Computed values

Crystal  Case  Method  Remark  Result
silicon atom replacing indium in a free-standing InSe monolayer  -  rev-vdW-DF2  depends on the cell's size; a lower bound, as the guest's own compounds aren't counted; not checked against measurements  neutral-state formation energy, In-rich, relative to Si in the cubic diamond structure (Fd-3m) 1.23 eV; neutral-state formation energy, Se-rich, relative to Si in the cubic diamond structure (Fd-3m) 0.35 eV
gas-phase dissociation GaMe(NH3) → GaMe + NH3  -  r²SCAN-D4//ωB97X-D3(BJ)  not checked against measurements  bond dissociation energy (BDE) at 0 K 0.36 eV
an antiparallel bilayer of MoSe2 on WSe2 in AbA BaB stacking  sites lettered from the bottom, anions in capitals, strained to a common lattice  optB86b-vdW  not checked against measurements  change in electrostatic potential from the bottom vacuum to the top vacuum -39.2 mV; ω_shear (rigid layers) 16.8 cm-1; interlayer breathing mode frequency in the rigid-layer approximation 28.6 cm-1
an O vacancy holding one H in amorphous Ga-Zn oxide (Ga:Zn = 1:5)  charge -1, with H bonded to Zn at 1.63 Å, Zn at 1.65 Å, and 2.75 Å from the nearest O  r2SCAN meta-GGA  a learned potential made the glass; this method's wavenumbers just missed their lab check  highest harmonic vibrational frequency of H 1762 cm-1; Bader charge of H -0.45 e